{"formula": "Na3H2F", "sg": "P-3m1", "xc": "vdW-DF-cx", "shear modulus (VRH average) [GPa]": 23.70, "E_VRH [GPa]": 55.84, "elastic stiffness coefficient c11 [GPa]": 61.29, "elastic stiffness coefficient c12 [GPa]": 12.74, "elastic stiffness coefficient c13 [GPa]": 12.90}
{"formula": "NiSrGeN", "sg": "P4/nmm", "xc": "SevenNet-0 (machine-learned potential)", "shear modulus (VRH average) [GPa]": 26.01, "E_VRH [GPa]": 69.61, "elastic stiffness coefficient c11 [GPa]": 89.25, "elastic stiffness coefficient c12 [GPa]": 53.59, "elastic stiffness coefficient c13 [GPa]": 63.18, "elastic stiffness coefficient c33 [GPa]": 118.4}